[r²SCAN] orthorhombic HfO₂ [Pca2₁, orthorhombic], argon interstitial (remark: the guest may have taken a host atom's site): d_min(Ar–Hf), q = +3 = 2.45 Å, d_min(Ar–Hf), q = +2 = 2.44 Å